DFT results

At the r²SCAN+rVV10 level, the reaction H* + H* → H2(g) (recombinative desorption) at the two atoms of one dimer (Si-H and Si-H) on biaxially strained H-covered Si(001)-(2×1), ε = +1.5% (surface cell area 2.44 nm²) (remark: this method missed its lab check on barriers) shows a barrier height of 2.68 eV and a ΔE‡_rev (adsorbed products) of 0.51 eV. At the optB88-vdW//r²SCAN+rVV10 level, the reaction MoCl5 → MoCl4* + Cl* at a full inhibitor layer of acetylacetone (enol) (bound by Hacac + OH* → C5H7O2* + H2O; 2.8 per nm²), less one molecule per cell, on OH-terminated wz-CoO(0001), 5.7 bridge-bonded OH per nm², a model for cobalt's native oxide (1.40 nm² surface unit cell) (remark: not checked against measurements; its electronic state is in doubt; this method nearly closes the oxide's gap) shows an activation energy from the adsorbed state of 0.99 eV. At the r²SCAN+rVV10 level, the reaction Ge (second layer) + Si (top layer) → Ge (top layer) + Si (second layer) (direct exchange between the top two layers; the two bonded atoms swap places directly, with no adatom or vacancy to help) on biaxially strained (−1.5%) clean Si(001)-(2×1) (surface cell area 2.29 nm²) (remark: not checked against measurements; a bare dimer is flat rather than buckled in some state) shows a barrier height of 1.55 eV and a reverse barrier of 1.76 eV. According to rev-vdW-DF2//r²SCAN+rVV10, the reaction O-GaEt2* + H2O → O-GaEt(OH)* + C2H6 (co-reactant's ligand exchange; following O-H* + GaEt3 → O-GaEt2* + C2H6; the grafted Ga is bonded to one O and one OH of the surface) on hydroxylated β-Ga2O3(010), with 5.8 terminal OH and 5.8 bridging OH per nm² (1.37 nm² cell) (remark: r2SCAN+rVV10 missed its lab check on barriers; a higher saddle may lie on the way; a lower path may exist; the barrier may be largely the molecule's release from another site) has an activation barrier relative to the adsorbed state of 1.35 eV, a ΔE‡ measured from the infinitely separated reactants of 0.63 eV and a ΔE‡_rev (adsorbed products) of 1.85 eV. According to ωB97M-V//r²SCAN+rVV10, the etch step *HfBr + HBr(g) → *HfBr-Br + H (on 1 O) (HBr splitting its H-Br bond; once the site has reacted with 1 HBr) on pristine monoclinic HfO2(-111) (surface unit cell of 1.31 nm²) (remark: not checked against measurements; the saddle may be that of another motion) has an activation energy from an intermediate of 0.30 eV and a relative energy of the transition state, with the separated reactants as zero of -0.39 eV. According to HSE06-D3(BJ)//r²SCAN+rVV10, the reaction BuSH → SBu* + H* (by S-H scission, opening one of the surface's Si-O bonds; BuSH = butanethiol) on α-cristobalite SiO2(101) surface with a single-silanol density of 4.9 nm⁻² (1.63 nm² surface unit cell) (remark: r2SCAN+rVV10 missed its lab check on barriers) has an activation energy from the adsorbed state of 1.89 eV and a transition-state level, with the zero of energy at the separated reactants of 1.12 eV. At the ωB97M-V//r²SCAN+rVV10 level, the reaction N-H* + TaCl5 → N-TaCl4* + HCl on a-Si3N4 slab terminated by NH2 (4.3 nm⁻²) and NH (4.3 nm⁻²) (1.16 nm² surface unit cell) (remark: r2SCAN+rVV10 missed its lab check on barriers; includes a surface proton's move; its edge-sharing tetrahedra may be unusually reactive; one patch of a glass that a learned potential made; the slab has a lower form) shows an activation energy from the adsorbed state of 1.08 eV. At the rev-vdW-DF2 on r²SCAN+rVV10 geometries level, the reaction Si-C + NH3 → Si-NH2 + H-C of one molecule with one Si-C bond in amorphous Si28B24N54C8H10 cell representing SiBCN with 8 at.% H (one representative site, d(Si–C) = 1.88 Å, attacked Si bound to 3 N + 1 C, leaving C to 1 B + 3 Si, ∠Si–C–X = 77°, 99°, 115°) (remark: barely checked against measurements; the glass is a bond-switching model; other bonds change too; this glass's gap and easiest reactions may be those of defects; probably about 0.2 eV too low, to judge by coupled cluster on molecules; the highest of 2 saddles; the H passes by way of another atom; includes the molecule's move from another atom, where it may react more easily; a higher saddle may lie on the way; the search may have missed a lower form) shows a transition-state energy above the molecule's lowest state beside the bond of 3.66 eV. At the r²SCAN+rVV10 level, the reaction GeH4(g) → GeH3* + H* (dissociative adsorption; GeH3 goes to the Ge atom and H to the Sn atom) at the two atoms of one dimer (bare Ge and bare Sn) on H-terminated Ge(001)-(2×1) except at the reaction site (surface cell area 2.56 nm²) (remark: this method missed its lab check on barriers) shows an activation barrier relative to the adsorbed state of 1.02 eV, a ΔE‡ measured from the infinitely separated reactants of 0.64 eV and an energetic span δE, max(Ej − Ei) with state j after state i of 1.02 eV. According to r²SCAN+rVV10, the reaction SiH4(g) → SiH3* + H* (dissociative adsorption; SiH3 goes to the As atom and H to the Ga atom) at two top atoms that surface each other across a trough (bare Ga and bare As) on clean GaAs(110) (1.35 nm² cell) (remark: this method missed its lab check on barriers) has an activation barrier relative to the adsorbed state of 0.55 eV, a ΔE‡ measured from the infinitely separated reactants of 0.20 eV, a reverse barrier of 0.48 eV and an energetic span δE, max(Ej − Ei) with state j after state i of 0.55 eV. At the r²SCAN+rVV10 level, the reaction Si-N + H2O → Si-OH + H-N of one molecule with one Si-N bond in non-crystalline Si2N2O (typical-bond average, N = 3) (remark: barely checked against measurements; a learned potential made the glass; probably about 0.2 eV too low, to judge by coupled cluster on molecules; at some sites the attacked bond doesn't fully break; at some sites it includes the molecule's move from another atom, where it may react more easily) shows a transition-state energy above the molecule's lowest state beside the bond of 2.37 eV. According to ωB97M-V//r²SCAN+rVV10, the reaction C6H6N* + H2 → aniline + H* at a full inhibitor layer of aniline (bound by aniline + OH* → C6H6N* + H2O; 4.5 per nm²) on a-Al2O3 with an OH site density of 7.2 sites/nm² (1.11 nm² surface unit cell) (remark: r2SCAN+rVV10 missed its lab check on layers' densities and losses; one patch of a glass that a learned potential made; the slab has a lower form) has an activation energy from the adsorbed state of 1.89 eV, a transition-state level, with the zero of energy at the separated reactants of 1.80 eV, an energy change of reaction from isolated reactants to adsorbed products of 0.99 eV, an overall energy change of reaction from isolated reactants to isolated products of 1.68 eV and a by-product desorption energy of 0.69 eV. According to RPBE//r²SCAN+rVV10, the reaction Si2H6(g) → Si2H5* + H* (dissociative adsorption; Si2H5 goes to the C atom and H to the Si atom) at the two atoms of one dimer (bare Si and bare C) on clean Si(001)-2×1 (2.36 nm² cell) (remark: r2SCAN+rVV10 missed its lab check on barriers) has an activation barrier relative to the adsorbed state of 0.16 eV, a ΔE‡ measured from the infinitely separated reactants of 0.38 eV, a reverse barrier of 1.78 eV and an energetic span δE, max(Ej − Ei) with state j after state i of 0.38 eV. According to rev-vdW-DF2//r²SCAN+rVV10, the reaction Mo(NtBu)2(NMe2)2 → Mo(NtBu)2(NMe2)* + NMe2* (with further changes of bonds; Mo(NtBu)2(NMe2)2 = bis(tert-butylimido)bis(dimethylamido)molybdenum) on Cu2O(100) with a bridging OH density of 5.6 nm⁻², as a model of the native oxide on Cu (1.43 nm² surface unit cell) (remark: r2SCAN+rVV10 missed its lab check on barriers; a lower path may exist) has an activation energy from the adsorbed state of 1.08 eV and a transition-state level, with the zero of energy at the separated reactants of 0.06 eV. At the rev-vdW-DF2//r²SCAN+rVV10 level, the reaction Ru(dmbd)(CO)3 → Ru(dmbd)(CO)2* + CO (Ru(dmbd)(CO)3 = tricarbonyl(2,3-dimethylbutadiene)ruthenium) on AlN(0001), with NH2 on three in four of the top Al atoms and NH3 on the rest (1.00 nm² cell) (remark: r2SCAN+rVV10 missed its lab check on barriers; a lower path may exist; the polar slab has an unscreened field; the saddle may be that of another motion) shows an activation energy from the adsorbed state of 1.85 eV and a transition-state level, with the zero of energy at the separated reactants of 1.29 eV. According to RPBE//r²SCAN+rVV10, the etch step SF6(g) → 3 F (each on 1 W) + SF3 (near the surface, with no covalent bond to it), where the SF3 is held as a cation (SF6 breaking its S-F bond) on bare W(110) (1.13 nm² cell) (remark: not checked against measurements) has an activation barrier relative to the adsorbed state of 0.31 eV, a relative energy of the transition state, with the separated reactants as zero of 0.48 eV, a reverse barrier of 4.13 eV and a highest overall barrier between any state and a later state on the energy profile of 0.48 eV. According to rev-vdW-DF2 on r²SCAN+rVV10 geometries, the reaction Si-CH3 + H2S → Si-SH + CH4 of one molecule with one Si-CH3 bond in methylated silica glass (SiCOH) with three Si atoms for every two methyl groups (simulation cell Si27C18O45H54) (at the bond with the lowest-energy activated complex found) (remark: barely checked against measurements; the glass is a bond-switching model; probably about 0.2 eV too low, to judge by coupled cluster on molecules) has a transition-state energy above the molecule's lowest state beside the bond of 2.08 eV. At the optB88-vdW//r²SCAN+rVV10 level, the reaction HexSH → C6H13* + S* + H* (in which further bonds part too; HexSH = hexanethiol) on bare (110) face of molybdenum (1.12 nm² surface unit cell) (remark: r2SCAN+rVV10 missed its lab check on barriers; crowded by its periodic images) shows an activation energy from the adsorbed state of 0.80 eV and a transition-state level, with the zero of energy at the separated reactants of -1.27 eV. According to RPBE//r²SCAN+rVV10, the reaction Ru(C5H5)* + H2 → RuH(C5H5)* + H* (with that H on an atom that held the fragment) on TiN(111), with a full layer of O in the places of the next N, and H on one O in three, carrying the product of O-H* + RuCp2 → O-Ru(C5H5)* + CpH (0.93 nm² surface unit cell) (remark: not checked against measurements) has an activation energy from the adsorbed state of 0.79 eV, a transition-state level, with the zero of energy at the separated reactants of 0.80 eV and an energy change of reaction from isolated reactants to adsorbed products of 0.66 eV. According to ωB97M-V//r²SCAN+rVV10, the reaction aniline → NHPh* + H* (by N-H scission) on wurtzite-phase ZnO(0001) hydroxylated to a coverage of 5.6 bridge-bonded OH per nm² (1.08 nm² surface unit cell) (remark: r2SCAN+rVV10 missed its lab check on barriers; includes a rearrangement of the surface; the polar slab has an unscreened field) has an activation energy from the adsorbed state of 0.53 eV.